First-principles data

CaCu3Ga2Ta2O12 [Pn-3, cubic]; r2SCAN+U; absolute local spin moment on Cu including SOC 0.69 Bohr magnetons
Tl2InNpS4 [P2/m, monoclinic]; r2SCAN+rVV10; absolute local spin moment on Np including SOC 3.33 Bohr magnetons
GdHI2 [P63/mmc, hexagonal]; r2SCAN+rVV10; absolute local spin moment on Gd including SOC 6.86 Bohr magnetons
Hf6FeSe2 [P-62m, hexagonal]; DFT (r2SCAN); absolute local spin moment on Fe including SOC 0.86 Bohr magnetons
GdYAsI2 [P3m1, trigonal]; r2SCAN+rVV10; absolute local spin moment on Gd including SOC 7.04 Bohr magnetons
Rb3PuO4(OH)2·H2O [P21/c, monoclinic]; r2SCAN+U; absolute local spin moment on Pu including SOC 0.94 Bohr magnetons; total spin moment M_spin with spin–orbit coupling (SOC) 0.96 μB per formula unit
PaNI [R-3m]; r2SCAN+rVV10; absolute local spin moment on Pa including SOC 0.41 Bohr magnetons
Ba2Cu2Te4O11Br2 [P-1, triclinic]; DFT (r2SCAN); absolute local spin moment on Cu including SOC 0.67 Bohr magnetons